First-principles data

Q: What does DFT-LDA give for a neutral Sn-on-Si antisite (site 7 of 7) in SnSi7C6Ge2 [Pm] (32-atom cell)?
A: The density of electronic states g(E) within roughly 0.4 eV on either side of the Fermi level is 0.103 states/eV per atom.